First-principles data

K4Ba8SbAs3O4 (space group Pm) by r²SCAN+rVV10 → formation energy -1.7 eV/atom
NaSr6O6(O2) (space group P21/c) by DFT-r2SCAN → formation energy -2.5 eV/atom
La4Si4O13 (space group P21, monoclinic) by DFT-r2SCAN → formation energy -3.4 eV/atom
BaHfAs2 (space group R-3m, rhombohedral) by r²SCAN+rVV10 → formation energy -1.3 eV/atom
RbHf5N6 (space group P-3m1, trigonal) by DFT-r2SCAN → formation energy -1.7 eV/atom
LaHf2N3 (space group Immm) by DFT-PBEsol → formation energy -1.7 eV/atom
NbGe2 (space group P6222) by r²SCAN-L → formation energy -0.3 eV/atom; vs experimental value: formation enthalpy = -87.1 kJ/mol, or -0.301 eV/atom (hexagonal, 298 K, derived from disproportionation temperature and thermodynamic data)
Cd2I3 (space group P-3m1, trigonal) by r²SCAN+rVV10 → formation energy -0.6 eV/atom
CoRuP2 (space group P63/mmc, hexagonal) by DFT-r2SCAN → formation energy -0.4 eV/atom
Ba2CdTeO6 (space group Fm-3m) by DFT-r2SCAN → formation energy -2.2 eV/atom
CsCuMgTe2 (space group I-4m2, tetragonal) by DFT-r2SCAN → formation energy -0.9 eV/atom
CuBeGa2Si3BN8 (space group Pc, monoclinic) by DFT-HSE06 → formation energy -0.8 eV/atom
ThPdSn (space group F-43m, cubic) by DFT-r2SCAN → formation energy -1.0 eV/atom
NaGe30MoTe8Se24 (space group R3m) by r²SCAN+rVV10 → formation energy -0.2 eV/atom
Zr6Pd16In7 (space group Fm-3m, cubic) by DFT-r2SCAN → formation energy -0.6 eV/atom
LiF (space group P63/mmc) by DFT-r2SCAN → formation energy -3.1 eV/atom; vs experimental value: LiF (Fm-3m): formation enthalpy = -3.192 eV/atom (298 K)